DFT results

| compound | space group | functional | result |
|---|---|---|---|
| Sn3Ge5 | P3m1 | vdW-DF-cx | volume 27.7 Å³/atom |
| InGaN2 | P3m1 | PBE | formation energy -0.09 eV/atom |